{"formula": "α-cristobalite SiO2(101) surface with 4.9 single silanol groups per nm²", "case": "band of the twist of NH2 bonded to N and Ru (mixed with the bend of NH bonded to N and Ru; rock of NH2 bonded to N and Ru; one mode per cell) at the reacting site after the step O-Ru(EtCp)* + N2H4 → O-Ru(NHNH2)* + EtCpH (earlier: Ru(EtCp)(dmpd) binds at O-H and loses dmpd as Hdmpd; dmpd = 2,4-dimethylpentadienyl), 1.6 nm² cell", "xc": "PBEsol", "remark": "not checked against measurements; the product may have lower forms", "IR intensity per cell with the field normal to the surface [km/mol]": 4.0}
{"formula": "pristine (110) surface of rutile TiO2", "case": "ordered monolayer of the thiol C12H23F3S (R-SH → RS* + H*, R = 12,12,12-trifluorododecyl, H* on a surface anion), 2.61 molecules per nm², 1 per cell", "xc": "rev-vdW-DF2", "remark": "this kind of calculation missed its lab check; sensitive to the slab's thickness", "SAM thickness (uncoated surface's top atom to molecules' top atom, H atoms excluded) [Å]": 9.2}
{"formula": "gadolinium and fluorine co-doped monoclinic HfO2 (P21/c) with cation-site and anion-site dopant fractions of 12.5% and 6.25% respectively", "case": "stress-free, one quasi-random Hf28Gd4O60F4 cell", "xc": "HSE06 on r²SCAN+rVV10 geometries", "remark": "not checked against measurements; 4f levels left out", "highest occupied level relative to that of the polar Pca2_1 phase, aligned at the anions [eV]": 0.02, "conduction-band-minimum shift from the polar Pca21 phase's value, anion-aligned [eV]": -0.22}
{"formula": "O_i near the SiO2/4H-SiC interface on the polar c-plane faces", "case": "4.9 Å into the 4H-SiC from interface 2, the C face, (000-1), of 4H-SiC against SiO2, bonded to 1 C + 2 Si at charge +2, bonded to 3 Si at charge -2", "xc": "HSE06", "remark": "one site in one model; one charge is only metastable; this method missed its lab check", "vertical (-1 → 0) level relative to the valence band maximum of 4H-SiC [eV]": 2.98, "Franck-Condon relaxation energy in charge state 0 after the vertical transition from -1 [eV]": 0.44, "ΔQ between the relaxed geometries of charge states 0 and -1 [amu^½ Å]": 1.0}
{"formula": "gaseous BH3(NH3)", "case": "name: amminetrihydridoboron", "xc": "binary-encounter-Bethe (BEB) theory on G0W0 levels//ωB97X-D3(BJ)", "remark": "not checked against measurements", "electron-impact ionisation rate coefficient for Maxwellian electrons at kT = 2 eV [m³/s]": 1.8e-16, "electron-impact ionisation rate coefficient for Maxwellian electrons at kT = 3 eV [m³/s]": 1.5e-15, "electron-impact ionisation rate coefficient for Maxwellian electrons at kT = 5 eV [m³/s]": 1e-14, "electron-impact ionisation rate coefficient for Maxwellian electrons at kT = 10 eV [m³/s]": 5e-14}
{"formula": "dimerized Ge(100)-(2×1) with one terminal Ge-H bond per dimer atom", "case": "etch step (*Ge)2(*GeH)GeBr + HF(g) → (*Ge)2GeBrF + *GeH2 (HF breaking the Ge-Ge dimer bond), 1.28 nm² cell", "xc": "transition-state theory on HSE06-D3(BJ)//r²SCAN+rVV10 with a ωB97M-V cluster correction", "remark": "r2SCAN+rVV10 missed its lab check on barriers", "log₁₀ of the barrier-crossing rate (s⁻¹ per free site) from the gas phase at 25 °C and 1 Torr": -19.8, "log₁₀ of the barrier-crossing rate (s⁻¹ per free site) from the gas phase at 250 °C and 1 Torr": -9.9, "log₁₀ of the barrier-crossing rate (s⁻¹ per free site) from the gas phase at 600 °C and 1 Torr": -4.6, "base-10 logarithm of the first-order rate constant in s⁻¹ for reaction of the adsorbed reactant at 25 °C": -15.0, "base-10 logarithm of the first-order rate constant in s⁻¹ for reaction of the adsorbed reactant at 250 °C": -3.2, "base-10 logarithm of the first-order rate constant in s⁻¹ for reaction of the adsorbed reactant at 600 °C": 3.0}
{"formula": "the gas-phase reaction Mo(MeCp)(CO)(NO) + SiF(OH)(OSiH3)2 → MoH(OSiF(OSiH3)2)(MeCp)(CO)(NO)", "case": "second reactant: a molecular model of a silanol beside a fluoride; surface modeled: silica", "xc": "r²SCAN-D4//ωB97X-D3(BJ)", "remark": "not checked against measurements", "enthalpy of activation at 298 K (singlet pathway, from separated reactants) [kJ/mol]": -54.1}
{"formula": "CO* → C* + O* over Al–Co-terminated CoAl(110) bearing 6.6 CO per nm²", "case": "0.91 nm² cell", "xc": "optB88-vdW//rev-vdW-DF2", "remark": "not checked against measurements; the layer rearranges into a higher form than its reference, and a lower one may exist", "reaction energy relative to isolated adsorbed species, without coadsorbate interactions [eV]": -0.14}
{"formula": "α-GaN", "case": "Ir interstitial defect (Ir_i), charge +2, spin 1/2, about Cs symmetry, nucleus: Ga with 4 N at 1.92 to 1.96 Å, 5.45 Å from the atom with the most spin", "xc": "r²SCAN on HSE06 geometries", "remark": "this charge is never the stable one", "⁶⁹Ga quadrupole coupling constant [MHz]": -10.1, "spin density integrated over the atom's Voronoi cell [electrons]": 0.004}
{"formula": "gaseous Fe(CO)4(PMe3)", "case": "name: tetracarbonyl(trimethylphosphine)iron", "xc": "binary-encounter-Bethe (BEB) theory on Hartree-Fock orbitals with an ωB97M-V threshold", "remark": "not checked against measurements; its ionization threshold is unsure", "peak value of the total electron ionisation cross-section Q_ion [Å²]": 24.4, "E(σ_max) for electron-impact ionization [eV]": 91}
{"formula": "yttrium cobalt germanide (YCoGe2)", "sg": "No. 63", "case": "(110) top surface, current along [001], single crystal with fully diffuse surfaces", "xc": "r²SCAN + a Boltzmann size-effect model", "remark": "not checked against measurements; its bulk resistivity comes from a calculation that missed its lab check", "thin-film resistivity at 295 K and 5 nm thickness [μΩ cm]": 22.0, "thin-film resistivity at 295 K and 10 nm thickness [μΩ cm]": 18.2, "thin-film resistivity at 295 K and 20 nm thickness [μΩ cm]": 16.1}
{"formula": "ZB GaAs", "case": "Zn–Si defect pair (ZnGa–SiAs), charge -1, spin 1/2, about C3v symmetry, nucleus: Ga with 4 As at 2.45 to 2.46 Å, 6.18 Å from the atom with the most spin, mean of 3 alike", "xc": "HSE06", "remark": "the isotropic part lacks core polarization", "A_iso(⁶⁹Ga) [MHz]": 27.9, "⁶⁹Ga anisotropic hyperfine parameter b (A∥ = a + 2b) [MHz]": 5.18}
{"formula": "Cl-passivated Si(111) (one Cl per top-layer Si) after substitution of F for Cl at 0.9 nm⁻²", "case": "recoil ejection of F from the surface, kick along the outward normal to the F atom, which has 1 F-Si bond to the surface and lies 0.46 Å below the highest atom, 1.15 nm² cell at 0 K", "xc": "r2SCAN", "initial length of the F–Si bond to the surface [Å]": 1.61, "q_Bader of the kicked F (before the kick) [e]": -0.85}
{"formula": "product complex of the vapor-phase ligand redistribution HfI4 + GeH4 → HfHI3 + GeH3I", "case": "singlet", "xc": "ωB97X-D3(BJ)", "Ge–I distance (bond formed in the reaction) [Å]": 2.53, "Ge-I Mayer bond order (bond formed by the reaction)": 0.91}
{"formula": "amorphous-phase Al2SiO5", "case": "reaction Al-O + NH3 → Al-NH2 + H-O of one molecule with one Al-O bond, at one 1.8 Å bond picked as typical, with the attacked Al bonded to 4 O, and the leaving O to 1 Si and 2 Al at angles of 92° and 138° to the bond", "xc": "r²SCAN+rVV10", "remark": "not checked against measurements; a learned potential made the glass; other bonds change too; the search is unsure in glasses with a metal", "energy of the pre-reaction complex relative to the gas-phase molecule and the bare glass [eV]": -0.16}
{"formula": "cubic In2O3", "case": "N substituting for O (NO), net spin 0 μB at charge +5 and 1 μB at charge +4", "xc": "HSE06", "remark": "it has rearranged away from the named sites; an unsure charge correction; the same atoms are lower as another defect; such values missed their lab check", "emission linewidth at 0 K for electron capture by the +5 charge state [eV]": 0.49}
{"formula": "acetylacetonate loss Ir(acac)(CO)2* → Ir(CO)2* + acac* over Ir(211) carrying a preadsorbed H layer of 5.5 per nm²", "case": "1.82 nm² cell, acac: acetylacetonate", "xc": "optB88-vdW//rev-vdW-DF2", "remark": "the same calculation in rev-vdW-DF2 missed its lab check on clean surfaces' barriers; an adsorbed state may be short-lived", "forward activation barrier from the adsorbed reactant [eV]": 0.24}
{"formula": "gaseous TiCl(OMe)2", "case": "name: chlorodimethoxotitanium", "xc": "G0W0@ωB97X-D3(BJ)//ωB97X-D3(BJ)", "remark": "not checked against measurements", "binding energy of the occupied level numbered 13 from the HOMO, degenerate sets counted once [eV]": 23.5, "binding energy of the occupied level numbered 14 from the HOMO, degenerate sets counted once [eV]": 30.6}
{"formula": "hydroxylated ZnO(10-10) surface of wurtzite with 3.0 terminal OH, 3.0 bridging OH and 3.0 H2O molecules per nm²", "case": "surface O atom (bonded to H and Zn, and to Al of the adsorbate; donating an H bond to O; level with the adsorbate-free surface's top heavy atom) beside the adsorbed product of the step O-H* + AlMe2(OiPr) → O-AlMe(OiPr)* + CH4, coverage 0.75 per nm²", "xc": "PBEsol ΔSCF on r²SCAN+rVV10 geometries", "remark": "its lab check passed, but had no case like this; the product may have lower forms", "binding energy E_b of the oxygen 1s level with respect to the vacuum level of the surface without adsorbates (calibrated to one measured line) [eV]": 536.19, "E_B(O 1s) − E_B(substrate O 1s) [eV]": 1.14}
{"formula": "carbon on the oxygen site with added hydrogen near the interface of a-SiO2 on a-InGaZnO4", "case": "2.2 Å into the amorphous InGaZnO4 from interface 2", "xc": "HSE06", "remark": "one site in one model", "M_tot (spin) for charge state +3 [μ_B]": 0.00}
{"formula": "bare, unpassivated (100) TiN", "case": "surface N atom (bonded to 5 Ti, and to Si of the adsorbate; level with the adsorbate-free surface's top heavy atom) beside intact adsorbed SiH3(NMe2), coverage 0.86 per nm²", "xc": "r²SCAN on r²SCAN+rVV10 geometries", "ground-state partial charge on N from Bader analysis [e]": -2.03, "Bader charge of N with the core hole (hole charge included) [e]": -1.63}
{"formula": "F interstitial at the (10-12) twin boundary in WC-type TaN", "case": "one solute atom per 0.69 nm²", "xc": "PBEsol", "remark": "not checked against measurements", "segregation energy of the most favorable segregation site, with respect to an interstitial site in bulk TaN (negative for binding) [eV]": -3.42}
{"formula": "clean a-Al2O3 slab", "case": "C atom (in C2H5Zn; bonded to 3 H and C) of reacted ZnEt2 (split into C2H5Zn (on O) and C2H5 (on Al)), coverage 0.90 per nm²", "xc": "HSE06 ΔSCF on r²SCAN+rVV10 geometries", "remark": "not checked against measurements; one small patch, and a learned potential made the glass; other products may be lower", "core-level C 1s binding-energy shift relative to C bonded to 3 H and C in gaseous ZnEt2 [eV]": -0.23}
{"formula": "zircon-type ZrSiO4", "case": "B substituting for O (BO)", "xc": "G0W0 from r²SCAN + r²SCAN relaxation energies", "remark": "the host's gap may be too narrow; not converged with the cell's size; not checked against measurements", "(2+/3+) defect level above the top of the valence band [eV]": 4.03, "(+/2+) defect level above the top of the valence band [eV]": 4.03}